rhombohedral antimony(01-15)/monoclinic vanadium pentoxide (001) junction by r2SCAN+rVV10 -> minimum atom–atom distance between film and substrate 2.46 Å, dipole potential step across the interface -3.12 eV
C2/m Nb6C5(110) on P4/nmm TmOI(001) by r2SCAN+rVV10 -> minimum atom–atom distance between film and substrate 2.94 Å, dipole potential step across the interface 0.38 eV
C15 YRh2(111)/tetragonal tellurium dioxide (100) junction by r2SCAN+rVV10 -> minimum atom–atom distance between film and substrate 2.09 Å, dipole potential step across the interface -2.03 eV
hexagonal Ti3Se4(10-10)/cubic cadmium selenide (110) junction by r2SCAN+rVV10 -> minimum atom–atom distance between film and substrate 2.59 Å, dipole potential step across the interface -0.92 eV
R-3m PtCoO2(0001) on P-6m2 GaSe(0001) by r2SCAN+rVV10 -> minimum atom–atom distance between film and substrate 2.38 Å, dipole potential step across the interface 0.71 eV
tetragonal yttrium disilicide (001)/cubic indium antimonide (110) junction by r2SCAN+rVV10 -> minimum atom–atom distance between film and substrate 2.59 Å, dipole potential step across the interface 0.30 eV
cubic HoTl(110)/cubic antiperovskite Ca3PN(110) junction by r2SCAN+rVV10 -> minimum atom–atom distance between film and substrate 2.16 Å, dipole potential step across the interface 2.34 eV
P6222 NbSi2(0001) on I4mm BaSrTi2O6(110) [perovskite (100)] by r2SCAN+rVV10 -> minimum atom–atom distance between film and substrate 1.76 Å, dipole potential step across the interface -0.63 eV
Fm-3m TbTe(100) on P-3m1 SnS2(0001) by r2SCAN+rVV10 -> minimum atom–atom distance between film and substrate 2.67 Å, dipole potential step across the interface -2.12 eV
hexagonal Ta2GaC(0001)/tetragonal lithium cyanamide (101) junction by r2SCAN+rVV10 -> minimum atom–atom distance between film and substrate 2.24 Å, dipole potential step across the interface 2.81 eV
Fd-3m ScNi2(100) on R-3m ScAlCO(01-12) by r2SCAN+rVV10 -> minimum atom–atom distance between film and substrate 1.85 Å, dipole potential step across the interface 0.87 eV
rhombohedral bismuth(0001)/cubic gallium arsenide (110) junction by r2SCAN+rVV10 -> minimum atom–atom distance between film and substrate 2.96 Å, dipole potential step across the interface -0.40 eV